First-principles data

crystal  system  functional  remark  result
Ge (Fd-3m) with Sb on 1.85% of the Ge sites (8.1×10²⁰ cm⁻³)  periodic array of neutral dopants, at the undoped r2SCAN lattice, no spin-orbit coupling, conduction band edge taken at L  LAK on r2SCAN geometries  not checked against measurements  calculated undoped host band gap 0.754 eV
4H-SiC (P63mc) with As on 2.78% of the Si sites (1.3×10²¹ cm⁻³)  periodic array of neutral dopants, site beside 4 C (quasi-cubic), at the undoped r2SCAN lattice, site symmetry 3m, no spin-orbit coupling  LAK on r2SCAN geometries  not checked against measurements  calculated undoped host band gap 3.008 eV
F-43m GaAs containing 6.9×10²⁰ cm⁻³ of Sn_Ga defects (3.12% of Ga sites)  neutral dopants on a regular lattice, r2SCAN cell of the dopant-free crystal, SOC off  r2SCAN meta-GGA  not checked against measurements  calculated undoped host band gap 0.926 eV
F-43m InP containing 7.3×10²⁰ cm⁻³ of Se_P defects (3.7% of P sites)  regular array of uncharged dopant atoms, r2SCAN+rVV10-optimized cell of the undoped host, spin-orbit effects omitted  LAK on r2SCAN geometries  not checked against measurements  calculated undoped host band gap 1.599 eV
hexagonal ZnO (P63mc) in which Hf substitutes for 1.39% of the Zn (dopant concentration 5.9×10²⁰ cm⁻³)  neutral dopants on a regular lattice, r2SCAN cell of the dopant-free crystal, SOC off  LAK on r2SCAN geometries  not checked against measurements  calculated undoped host band gap 1.463 eV
ZnO (P63mc) with Sb on 6.25% of the Zn sites (2.6×10²¹ cm⁻³)  periodic array of neutral dopants, at the undoped r2SCAN lattice, site symmetry 1, no spin-orbit coupling  LAK on r2SCAN geometries  not checked against measurements  calculated undoped host band gap 1.464 eV
hexagonal ZnO (P63mc) in which H substitutes for 2.08% of the O (dopant concentration 8.8×10²⁰ cm⁻³)  periodic doping, neutral charge state, lattice vectors held at pristine r2SCAN values, 3m symmetry at the dopant, SOC off  LAK on r2SCAN geometries  not checked against measurements  calculated undoped host band gap 1.462 eV
F-43m SiGe containing 7.3×10²⁰ cm⁻³ of B_Ge defects (3.12% of Ge sites)  chemically ordered alloy, periodic neutral impurities, r2SCAN lattice of the undoped host, spin-orbit coupling neglected  LAK on r2SCAN geometries  not checked against measurements  calculated undoped host band gap 1.112 eV
Si3Ge (P-4m2) with Al on 2.08% of the Ge sites (2.5×10²⁰ cm⁻³)  ordered alloy, periodic array of neutral dopants, at the undoped r2SCAN lattice, no spin-orbit coupling  r2SCAN meta-GGA  not checked against measurements  calculated undoped host band gap 0.553 eV
hexagonal GaN (P63mc) in which Si substitutes for 2.08% of the Ga (dopant concentration 9.2×10²⁰ cm⁻³)  neutral dopants on a regular lattice, r2SCAN cell of the dopant-free crystal, SOC off  TASK on r2SCAN geometries  not checked against measurements  calculated undoped host band gap 2.979 eV
Ce-doped SnO₂ (P42/mnm, 4.17% of Sn sites substituted, 1.1×10²¹ cm⁻³)  neutral dopants on a regular lattice, r2SCAN cell of the dopant-free crystal, SOC off  r2SCAN meta-GGA  not checked against measurements  calculated undoped host band gap 1.787 eV; calculated energy gap between the highest occupied and lowest unoccupied bands of the doped cell on the k-point mesh 2.050 eV
heavily doped Si (Fd-3m) with Bi substituting for 0.463% of the host atoms (2.3×10²⁰ cm⁻³)  neutral dopants on a regular lattice, r2SCAN cell of the dopant-free crystal, SOC off  LAK on r2SCAN geometries  not checked against measurements  calculated undoped host band gap 1.137 eV
aluminum-doped 4H-SiC (P6_3mc) containing 1.0×10²¹ cm⁻³ of substitutional Al_C (2.08% of that sublattice)  neutral dopant in a periodic supercell, hexagonal site with 4 Si neighbors, undoped r2SCAN lattice parameters, 3m site symmetry, without SOC  TASK on r2SCAN geometries  not checked against measurements  calculated undoped host band gap 2.954 eV
2H-MoS₂:As (P63/mmc, 6.25% S-site substitution, [As] = 2.3×10²¹ cm⁻³)  ordered uncharged dopants in a bulk layered crystal, r2SCAN+rVV10-optimized lattice of the undoped material, spin-orbit effects ignored  TASK on r2SCAN+rVV10 geometries  not checked against measurements; the band edge that is followed isn't the host's outermost in this method  calculated undoped host band gap 1.225 eV
2H-WSe2 (P63/mmc) with V on 2% of the W sites (3.2×10²⁰ cm⁻³)  bulk layered crystal, periodic array of neutral dopants, at the undoped r2SCAN+rVV10 lattice, no spin-orbit coupling  TASK on r2SCAN+rVV10 geometries  not checked against measurements  calculated undoped host band gap 1.395 eV
Fd-3m Si with [Sb_Si] = 1.5×10²¹ cm⁻³ (3.12% of lattice sites)  neutral dopants on a regular lattice, r2SCAN cell of the dopant-free crystal, SOC off  r2SCAN meta-GGA  not checked against measurements  calculated undoped host band gap 0.779 eV
crystalline Si₃Ge (P-4m2) with 2.5×10²⁰ cm⁻³ of As impurities at 2.08% Ge-site occupancy  chemically ordered alloy, periodic neutral impurities, r2SCAN lattice of the undoped host, spin-orbit coupling neglected  LAK on r2SCAN geometries  not checked against measurements  calculated undoped host band gap 0.929 eV
R3m InGaZnO₄ with Ge substituted for 6.25% of the Ga atoms (7.7×10²⁰ cm⁻³)  Ga and Zn on separate crystal planes, periodically arranged neutral dopants, cell fixed to the undoped r2SCAN one, spin-orbit interaction omitted  TASK on r2SCAN geometries  not checked against measurements  calculated undoped host band gap 2.672 eV
F-43m InP containing 7.3×10²⁰ cm⁻³ of Te_P defects (3.7% of P sites)  regular array of uncharged dopant atoms, r2SCAN+rVV10-optimized cell of the undoped host, spin-orbit effects omitted  TASK on r2SCAN geometries  not checked against measurements  calculated undoped host band gap 1.814 eV
In2O3 (Ia-3) with Ga on 1.56% of the In sites (4.8×10²⁰ cm⁻³)  periodic array of neutral dopants, site beside 6 O, at the undoped r2SCAN lattice, site symmetry -3, no spin-orbit coupling  LAK on r2SCAN geometries  not checked against measurements  calculated undoped host band gap 1.917 eV
InAs (F-43m) with Mg on 6.25% of the In sites (1.1×10²¹ cm⁻³)  periodic array of neutral dopants, at the undoped r2SCAN+rVV10 lattice, no spin-orbit coupling  LAK on r2SCAN geometries  not checked against measurements  calculated undoped host band gap 0.589 eV
Hf-doped SnO₂ (P42/mnm, 4.17% of Sn sites substituted, 1.1×10²¹ cm⁻³)  neutral dopants on a regular lattice, r2SCAN cell of the dopant-free crystal, SOC off  LAK on r2SCAN geometries  not checked against measurements  calculated undoped host band gap 2.197 eV; calculated energy gap between the highest occupied and lowest unoccupied bands of the doped cell on the k-point mesh 2.347 eV
Fd-3m Ge with [B_Ge] = 1.4×10²¹ cm⁻³ (3.12% of lattice sites)  neutral dopants in a periodic supercell, undoped r2SCAN lattice parameters, without SOC, CBM taken at L  LAK on r2SCAN geometries  not checked against measurements  calculated undoped host band gap 0.754 eV
F-43m GaAs containing 3.4×10²⁰ cm⁻³ of Se_As defects (1.56% of As sites)  neutral dopants on a regular lattice, r2SCAN cell of the dopant-free crystal, SOC off  TASK on r2SCAN geometries  not checked against measurements  calculated undoped host band gap 1.543 eV